Computed values

r2SCAN+rVV10 run on rhombohedral barium chromium sulfide Ba3Cr2S6 in R-3c, Sr dopant on a Ba site (Sr_Ba), 1 in 12 (remark: not the ground state; doubtful: it includes the strain energy of another functional's geometry) finished: energy of substitution = 0.23 eV
DFT-r2SCAN run on orthorhombic intermetallic MnCo5Ga6 (001) surface in Immm, 18.0 Å film finished: surface energy per unit area = 1.38 J/m2